Simulation summary

| Crystal | Symmetry | Case | Method | Remark | Highest Γ-point phonon frequency [cm-1] |
|---|---|---|---|---|---|
| cesium potassium phosphide CsKP3 | #69 | - | GGA-PBEsol | without LO-TO splitting | 510 |
| Y5SbBi4 | #87 | - | MACE-MPA-0 (machine-learned potential) | without LO-TO splitting | 144 |
| FeCu | P4/mmm | - | GGA-PBEsol | without LO-TO splitting | 285 |
| CrCu2ZnN | P4/mmm | - | r²SCAN | doubtful; without LO-TO splitting | 568 |
| cadmium zinc selenide CdZnSe2 | #156 | (0001) in-plane biaxial strain of -2.4% | Stillinger-Weber (force field) | without LO-TO splitting | 326 |
| BaMg2Au3 intermetallic | #123 | - | GGA-PBEsol | without LO-TO splitting | 248 |
| potassium lutetium niobium oxide KLu2NbO6 | #14 | - | GGA-PBEsol | without LO-TO splitting | 757 |
| barium aluminum tin oxide BaAl2Sn2O8 | #147 | - | GGA-PBEsol | without LO-TO splitting | 984 |
| Cd3Zn3SSe5 | #8 | - | MACE-MPA-0 (machine-learned potential) | without LO-TO splitting | 264 |
| indium manganese vanadium fluoride InMnVF6 | #149 | - | MACE-MPA-0 (machine-learned potential) | without LO-TO splitting | 481 |
| Li3CdSc8Ni4 intermetallic | #139 | - | PET-OMat-S (machine-learned potential) | without LO-TO splitting | 336 |
| Co4Cu3 intermetallic | #139 | - | PET-OMat-S (machine-learned potential) | without LO-TO splitting | 276 |